First-principles data

Cs<sub>4</sub>IrS<sub>4</sub> (space group #12), -1.5% uniaxial strain along [100]
functional: revPBE0
remark: not the ground state
net magnetization: 0.33 μB/atom

BrLaO<sub>2</sub>Pb (space group #107)
functional: PBEsol
E<sub>form</sub>: -2.35 eV per atom

HfN<sub>2</sub>Nb<sub>2</sub>V (space group #38)
functional: PBEsol
E<sub>form</sub>: -1.03 eV per atom

LaTa2Fe3 (space group P4/mmm), spins alternating (110) planes
functional: r2SCAN
DOS within ~0.4 eV of E<sub>F</sub>: 0.640 states/eV per atom
highest spin moment of any atom: 1.028 μB

Nb<sub>3</sub>S<sub>4</sub>Se<sub>4</sub>Ti (space group #156), at 6 GPa
functional: rVV10
DOS within ~0.4 eV of E<sub>F</sub>: 0.599 states/eV per atom
degree of spin polarisation around E<sub>F</sub>: -1.87 %
highest spin moment of any atom: 0.238 μB

AsAu<sub>4</sub>K<sub>2</sub>P (space group #5), I-4 order
functional: vdW-DF-cx
calculated E<sub>gap</sub>: 0.53 eV

Cl<sub>4</sub>HLi<sub>5</sub> (space group #139)
functional: PBEsol
softest optical mode frequency at q = 0 (negative if unstable): -206.0 cm⁻¹
one-third of the trace of the high-frequency dielectric tensor: 3.177
directionally averaged long-wavelength refractive index: 1.782
optical birefringence (extraordinary minus ordinary): -0.021

Ti4C2PSe (space group P-6m2)
functional: r²SCAN+rVV10
DOS within ~0.2 eV of E<sub>F</sub>: 0.391 states/eV per atom